Simulation summary

| compound | space group | theory | density of states within about 0.2 eV of the Fermi level [states/eV per atom] |
|---|---|---|---|
| rhombohedral InAl3N3As | #160 | vdW-DF2 | 0.117 |